PBEsol+D3(BJ) predicts that a (010)-oriented surface of cotunnite-type calcium hydride (7.1 Å film) (remark: doubtful: it includes the strain energy of another functional's geometry) has a surface energy of 1.02 J/m².
PBE predicts that AgNa3C2O6 (No. 187) (remark: doubtful) has a hole mass (harmonic mean over directions) of 2.256 m_e.
LDA gives a two-dimensional crystal of MgNSe3 (No. 148) (1 layer) an electron affinity of 5.59 eV.
PBEsol gives a neutral S interstitial in defect chalcopyrite ZnGa2S4 (I-4) (35-atom cell) a computed widest gap near the Fermi level of 1.835 eV and a computed gap between filled and empty levels of 1.835 eV.